DFT results

amorphous SiO2 after drying, with 1.4 free OH/nm² and exposed, strained Si centers, C atom (bonded to 3 H and Si; C-Si 1.85 Å) of intact adsorbed SiMe2(NMe2)2, adsorption density 0.69 nm⁻² | HSE06 ΔSCF on r2SCAN+rVV10 geometries (remark: not checked against measurements; one small patch, and a learned potential made the glass; the surface is metastable, as it has a lower form) | core-level C 1s binding-energy shift (relative to C bonded to 3 H and Si in gaseous SiMe2(NMe2)2) 1.19 eV